compound	symmetry	case	theory	remark	result
2×1 reconstruction of the clean Si(001) surface	-	reaction PH3(g) → PH2* + H* (dissociative adsorption) at the two atoms of one dimer (bare Ge and bare Ge), surface cell area 2.36 nm²	transition-state theory on HSE06-D3(BJ)//r2SCAN+rVV10	r2SCAN+rVV10 missed its lab check on barriers	lg(r/s⁻¹) per free surface site, gas → TS, 1 Torr, 400 °C 3.7; lg(r/s⁻¹) per free surface site, gas → TS, 1 Torr, 600 °C 3.4; lg(r/s⁻¹) per free surface site, gas → TS, 1 Torr, 800 °C 3.3; lg(r/s⁻¹) per free surface site, gas → TS, 1 Torr, 1000 °C 3.2
vacant O site near the junction of HfO2 with the (001) surface of Si	-	lower Si(001)/a-HfO2 interface (interface 2), 5.2 Å into the a-HfO2, site bonded to 3 Hf	hybrid DFT (HSE06)	one site in one model; one charge is only metastable; the glass itself may hold the carrier; the defect moves or rebonds away from this site; a nearby site is lower; a lower structure may be missing; this method missed its lab check; includes rebonding	ΔQ (+2/0) 22.3 amu^½ Å
N2/fluorinated w-ZnO(10-10) (11.9 F nm⁻²)	-	molecular adsorbate, areal density 0.75 nm⁻²	r2SCAN+rVV10	not checked against measurements; the surface is metastable, as it has a lower form	E_ads (negative for stable adsorption) -0.20 eV
a-HfO2 with 6.7 F/nm²	-	reaction Hf(NMe2)3* + F* → Hf vacancy + HfF(NMe2)3(g) at a top Hf atom (originally bonded to 5 F and 1 O), surface unit cell of 1.19 nm²	ωB97M-V//r2SCAN+rVV10	not checked against measurements; one patch of a glass that a learned potential made; the surface is metastable, as it has a lower form	etch product desorption energy 5.14 eV
restructured surface of fluorine-containing amorphous SiO2 following uptake of 1.4 HF per nm²	-	surface unit cell of 1.45 nm²	r2SCAN+rVV10	a rebuilt layer, which a real surface needn't reach; one patch of a glass that a learned potential made	broken back-bond count per simulation cell 2
gas-phase reaction Al(OH)2 → Al(OH) + OH	-	-	a collision-limit estimate on r2SCAN-D4//PBE0-D3(BJ)	not checked against measurements	log10 of an upper bound on the high-pressure rate constant in s⁻¹ at 200 °C -21.6; log10 of an upper bound on the high-pressure rate constant in s⁻¹ at 300 °C -14.9; log10 of an upper bound on the high-pressure rate constant in s⁻¹ at 400 °C -10.2
N1 Zr1	Fm-3m	Mn diffusion via vacancies, N-site species + V_N pair, chemical-potential range cut off by elemental precipitation or spontaneous vacancies, stability against other compounds not imposed	DFT (r2SCAN)	this method missed its lab check; diffusion in real samples may be far faster	Q with thermal equilibrium vacancies (Zr-rich limit) 2.48 eV; Q with thermal equilibrium vacancies (N-rich limit) 4.70 eV
pair of neutral S and Co atoms in vacuum	-	lowest state identified, spin-unrestricted SCF	scalar-relativistic Hartree-Fock	unlike r2SCAN's	N_α − N_β at R = 0.35 Å 3
La-substituted polar orthorhombic Hf0.75Zr0.25O2 with La on 6.25% of cation sites and 1.56% of the O sites vacant to compensate it	-	σ = 0, Hf23Zr7La2O63 SQS (one configuration), monodomain, direction 1 = longest axis, direction 3 = +P defined from the fluorite structure	DFT-PBEsol	not checked against measurements	elastic constant C44 83 GPa; elastic constant C55 78 GPa; elastic constant C66 111 GPa
clean GaN(000-1)-2×2 with Ga adatoms	-	reaction NH3(g) → NH2* + H* (dissociative adsorption; NH2 goes to the Ga adatom and H to the N rest atom) at an adatom and the nearest rest atom (bare Ga and bare N), 1.05 nm² cell	HSE06-D3(BJ)//r2SCAN+rVV10	r2SCAN+rVV10 missed its lab check on barriers	surface reaction barrier from the adsorbed reactant, E_act 0.23 eV; transition-state energy relative to the separated reactants -1.27 eV; reverse activation energy 1.74 eV
oxygen vacancy near the interface between nitrided SiO2 and the polar faces of 4H-SiC	-	in a-SiO2 at a distance of 2.0 Å from interface 1, where the 4H-SiC (0001) Si face meets nitrided SiO2, position coordinated to 2 Si	hybrid DFT (HSE06)	one site in one model	total spin magnetisation in charge state 0 0.00 μ_B; shortest Si-Si distance across the vacancy in charge state 0 2.43 Å
gas-phase dissociative electron attachment e⁻ + AlH2(OMe) → AlH(OMe)⁻ + H	-	-	PBE0-D3(BJ)//ωB97X-D3(BJ)	not checked against measurements	thermodynamic threshold energy at 0 K 2.30 eV
C6H6 on O-precovered Mo(110) (11.4 O/nm²)	-	1.75 nm² surface supercell	optB88-vdW//rev-vdW-DF2	the same calculation in rev-vdW-DF2 missed its lab check on clean surfaces; the layer has a lower arrangement that the search missed; the clean surface's cell may differ in width	adsorption energy penalty vs. the clean surface (positive = weaker binding) 1.42 eV
SiI3CH3* dissociation to SiI2CH3* + I* over the hexagonal MoSi2(10-11) surface with Si termination	-	-	optB88-vdW//rev-vdW-DF2	the same calculation in rev-vdW-DF2 missed its lab check; the surface itself rearranges	reaction barrier measured from the adsorbed reactant 0.34 eV; saddle-point energy with respect to the gaseous reactant -0.49 eV
thermal ALD of TiAl on Al-terminated γ-TiAl(110) from TiCl4, then AlH3(N(CH3)3)	-	doses: 10 Pa for 2 s then 100 Pa for 10 s, with 5 s purges	a mean-field microkinetic model on r2SCAN+rVV10//rev-vdW-DF2 (worse than guessing on published processes)	this model missed its lab check; some by-products' volatility is assumed; saturation is unsure, as dense layers rebuild the surface; the slab's lower magnetic state isn't used; the cycles deposit an excess of the co-reactant's metal, off the film's composition; the amount may depend on the film's assumed reach; the co-reactant alone keeps depositing its own metal; the outcome rests on a by-product's vapour pressure, which is very unsure	net Al deposition per ALD cycle at 300 °C 74 atoms/nm²; net Ti deposition per ALD cycle at 300 °C 1.4 atoms/nm²
Al1 Pd1	P213	Pd_Al center	RPBE + dilute-defect thermodynamics	not checked against measurements	effective defect formation energy in the stoichiometric compound at low temperature 1.45 eV
a free-standing (100) film of 8 cation layers cut from anatase (I41/amd) TiO2	-	2×1 cell, with 7 H2O taken up on each face per 72 Å² cell	one-shot HSE06 on r2SCAN+rVV10 orbitals and geometries	not checked against measurements; some molecules are loosely bound and turn easily; sensitive to the arrangement of H; the k-mesh can miss a band edge	two-surface average ionization energy (IE) 7.33 eV
BaNiSn3	I4mm	r2SCAN structure	r2SCAN + SOC	-	(ρ₀λ)_a, constant mean free path 19.2 ×10⁻¹⁶ Ω m²; ρλ along the c axis at constant λ 26.2 ×10⁻¹⁶ Ω m²; resistivity × mean free path (constant MFP, based on direction-averaged conductivity) 21.1 ×10⁻¹⁶ Ω m²
gas-phase reaction RuCp2 + NH3 → RuCp(NH2) + CpH	-	-	transition-state theory on CCSD(T)//PBE0-D3(BJ)	not checked against measurements; the saddle lies below the separated products; the barrier from the reactants' complex may be much higher	log10 of the pseudo-first-order rate coefficient (s⁻¹) at 200 °C under 100 Pa of the co-reactant -23.8; log10 of the pseudo-first-order rate coefficient (s⁻¹) at 300 °C under 100 Pa of the co-reactant -18.0; log10 of the pseudo-first-order rate coefficient (s⁻¹) at 400 °C under 100 Pa of the co-reactant -14.8
gaseous TaF2(NH2)⁻	-	doublet, anion of: amidodifluorotantalum	ωB97X-D3(BJ)	-	center-to-ligand Ta-F separation 1.920 Å; Ta–N separation 2.004 Å; bond angle ∠(F–Ta–F) 141 deg; angle F-Ta-N 110 deg
dissociative ionization of gas-phase PtS2 by electron impact to give PtS⁺ + S + 2e⁻	-	-	B2GP-PLYP-D3(BJ)//ωB97X-D3(BJ)	not checked against measurements	thermodynamic threshold energy at 0 K 12.71 eV
short-circuited SrRuO3/BaTiO3/SrRuO3 (001) capacitor with a tetragonal P4mm film and RuO2-terminated electrodes	-	17 cation planes thick, ending in BaO, cubic perovskite SrRuO3 strained to fit the film, abrupt single-domain model, with Ca in place of all the outermost cations at its top interface, polarized toward the top interface, planes counted from the interface that the polarization points away from	r2SCAN+rVV10	not checked against measurements	out-of-plane polar off-centering of cations relative to anions in cation plane 7 0.07 Å; out-of-plane polar off-centering of cations relative to anions in cation plane 8 0.09 Å; out-of-plane polar off-centering of cations relative to anions in cation plane 9 0.07 Å; out-of-plane polar off-centering of cations relative to anions in cation plane 10 0.09 Å; out-of-plane polar off-centering of cations relative to anions in cation plane 11 0.07 Å; out-of-plane polar off-centering of cations relative to anions in cation plane 12 0.09 Å
HCl adsorbed on a free monolayer of WSe2	-	coverage 0.66 per nm², intact	RPBE-D3//r2SCAN+rVV10	not checked against measurements	E_ads (negative for stable adsorption) -0.20 eV
C(CH2)CHCHCHCH ring adsorbed on Ru(0001)	-	-	optB88-vdW//rev-vdW-DF2	the same calculation in rev-vdW-DF2 missed its lab check on binding energies	adsorption Gibbs free energy ΔG_ads(T, p) at T = 200 °C and p = 10 Pa, harmonic approximation -2.23 eV; adsorption Gibbs free energy ΔG_ads(T, p) at T = 300 °C and p = 10 Pa, harmonic approximation -1.94 eV; adsorption Gibbs free energy ΔG_ads(T, p) at T = 400 °C and p = 10 Pa, harmonic approximation -1.66 eV
chlorine substituting for oxygen in amorphous indium gallium zinc oxide (In:Ga:Zn = 1:1:2)	-	averaged over sites, Fermi level at E_C, chemical potentials from ½Cl2 and ½O2	hybrid DFT (HSE06)	a learned potential made the glass; not checked against measurements	defect formation energy E^f[X^q] for q = +1 1.67 eV
unsupported 4-cation-layer slab model of the rutile (P42/mnm) SnO2 (110) surface	-	(2×1) cell, 1 NH3(ads)/43 Å² on each side	one-shot HSE06 on r2SCAN+rVV10 orbitals and geometries	not checked against measurements; sensitive to the arrangement of H; the k-mesh can miss a band edge	two-surface average ionization energy (IE) 6.86 eV
zircon (ZrSiO4)	-	Vac_O–Cl_O complex, at the global minimum of its migration energy profile	hybrid DFT (HSE06)	not checked against measurements	relaxation volume of the defect with charge +3, electron chemical potential at the VBM 10.5 Å^3; trace of the relaxation volume tensor for q = +3, E_F at the CBM 23.7 Å^3
wurtzite GaN co-doped with Sr (8.33% of cation sites) and Ge (8.33% of cation sites)	-	stress-free, Ga40Sr4Ge4N48 SQS supercell, one configuration	r2SCAN+rVV10	-	density ρ 5.953 g cm⁻³; effective polar phonon frequency perpendicular to c 516 1/cm; effective polar phonon frequency along c 480 1/cm
bixbyite In2O3	Ia-3	Be_In center, In site, CN = 6 (O), d_avg = 2.19 Å, M = 1 μB (q = 0), 0 μB (q = -1)	HISS + one-dimensional multiphonon theory with HSE06 coupling	the same atoms are lower as another defect; such values missed their lab check badly, and real capture can be far faster	electron capture cross section by direct multiphonon emission at 300 K for the defect in charge state 0 1.6e-18 cm²
gas-phase electron-impact dissociative ionization ScHCl2 + e⁻ → Cl⁺ + ScHCl + 2e⁻	-	-	PBE0-D3(BJ)//ωB97X-D3(BJ)	not checked against measurements	thermodynamic threshold energy at 0 K 18.13 eV
pair of neutral C and Ru atoms in vacuum	-	interaction energy as a fraction of the bare internuclear repulsion, lowest state identified	scalar-relativistic r2SCAN	not checked against measurements	screening function at an interatomic distance of 1 Å 0.00665; screening function at an interatomic distance of 1.1 Å 0.00311; screening function at an interatomic distance of 1.2 Å 0.000778; screening function at an interatomic distance of 1.3 Å -0.000751; screening function at an interatomic distance of 1.4 Å -0.00172
Ca-doped, O-deficient tetragonal Hf0.5Zr0.5O2 (P42/nmc) with Ca on 3.12% of cation sites and compensating vacancies on 1.56% of O sites	-	lattice-matched to the polar phase's (111) plane under -2% biaxial strain, own minimum-energy orientation, cation disorder from a single Zr16Hf15CaO63 SQS	DFT (LDA)	the same calculation in r2SCAN+rVV10 missed its lab check; the tetragonal cell is distorted, and is tetragonal only on average	energy referenced to the polar Pca21 film 1.5 meV per formula unit